Computed values

With a mean-field microkinetic model on RPBE//rev-vdW-DF2 (worse than guessing on published processes), we obtain for thermal ALD, film: NbSi2, starting surface: NbSi2(10-12), Si-terminated, pulse sequence: NbCl5, SiH2Cl2 (doses: 10 Pa for 2 s then 100 Pa for 10 s, with 5 s purges) (remark: this model missed its lab check; some by-products' volatility is assumed; saturation is unsure, as dense layers rebuild the surface; no growth of NbSi2; that may be false, as this functional puts deposition too far uphill) a net Nb growth per cycle (200 °C) of -0.090 atoms/nm² and a net Si growth per cycle (200 °C) of -0.18 atoms/nm².